According to r2SCAN, CaScIn (P63/mmc, hexagonal) has an absolute value of eQV_zz/h at the scandium nucleus of 6.80 MHz, a highest ν_NQR(Sc) of 1.46 MHz, a main component Vzz of the EFG tensor at In of 7.75 ×10²¹ V/m², a (Vxx − Vyy)/Vzz at the In site of 0.00, an absolute value of eQV_zz/h at the indium nucleus of 145 MHz and a highest ν_NQR(In) of 24.1 MHz.